Calculations on PF3/Cu(111), clean surface (undissociated, 1.14 molecules/nm²) with rev-vdW-DF2 yield a shortest bond from adsorbate P to surface Cu of 2.19 Å.